DFT results

Q: What does HSE06 give for Be on B's site next to Si on B's site in h-BN (P63/mmc) (at the measured lattice, charge +1, spin 1/2, about C1 symmetry, nucleus: N with 2 B at 1.45 to 1.46 Å and 1 Be at 1.58 Å, with the most spin)?
A: The p contribution to the site's PAW-sphere spin magnetisation is 0.371 electrons.

Task: estimate the HSE06 result for a lithium atom occupying a gallium lattice site in β-Ga2O3 (C2/m) (charge +1, spin 3/2, on the Ga site with 4 O at a mean 1.84 Å, about Cs symmetry, nucleus: O with 1 Li at 1.93 Å and 2 Ga at 2.03 Å, with the most spin) (remark: the ground state is unsure).
Answer: p contribution to the site's PAW-sphere spin magnetisation 0.730 electrons